- PtAg2Hg2Cu3 (Pmmm): r2SCAN-L (remark: doubtful: it includes the strain energy of another functional's geometry) energy relative to the composition-weighted average of PtHg4Cu3 and PtAg4Cu3 in their Pmmm forms -23.28 meV atom⁻¹